Calculated properties

non-crystalline InGaZnO$_4$, Ga atom (neighbours O at 1.79, 1.85, 1.86 and 1.89 Å; nearest metal Zn at 2.83 Å; 3.77 Å from the defect) at interstitial H (charge +1; as a hydroxyl; nearest metals Ga at 2.4 Å, Zn at 2.4 Å, Zn at 2.5 Å, Zn at 2.8 Å and Ga at 2.9 Å) | HSE06 ΔSCF on r2SCAN geometries (remark: not checked against measurements; a learned potential made the glass; without the cell's charged background, about 0.2 eV higher per unit of positive charge) | ΔBE(Ga 2p) relative to the Ga mean in the defect-free film 0.42 eV